| crystal | space group | functional | remark | result |
|---|---|---|---|---|
| NbCdCl4 | C2/m, no. 12 | LAK | doubtful: it includes the strain energy of another functional's geometry | ΔEf -1.28 eV atom⁻¹ |
| La2Y2Sn2O | I4/mmm | SevenNet-l3i5 (machine-learned potential) | - | elastic stiffness coefficient c44 13.26 GPa; Poisson's ratio (Hill) 0.367; longitudinal sound speed in the polycrystalline material 4.037 km/s; polycrystalline transverse sound velocity 1.852 km/s; Debye temperature from elastic constants 207.2 K |